unsupported (001) nanosheet comprising 6 cationic layers of orthorhombic Pca21-HfO2, polar axis c, 1×2 cell, with 2 × (OH⁻ added on the positive face and H⁺ added on the negative face), doped with 2 Al for Hf and 1 O vacancy per 52 Å² cell, dopants in the outermost cation layer at the polarization's negative face; PBEsol on r²SCAN+rVV10 geometries (remark: not checked against measurements); E_sol(Al) w.r.t. α-Al₂O₃ and monoclinic HfO2: -0.006 eV per Al
isolated slab with 6 metal-atom layers built from bulk P21/c ZrO2 in the (-111) orientation, bare, doped with 1 Al for Zr and 1 interstitial H per 44 Å² cell, dopants in the second cation layer; LDA on r²SCAN+rVV10 geometries (remark: not checked against measurements); solution energy (corundum and H2O consumed, monoclinic ZrO2 formed): 0.774 eV per Al; doping-induced shift of the dopant-side vacuum level relative to the far-side vacuum level: 0.16 eV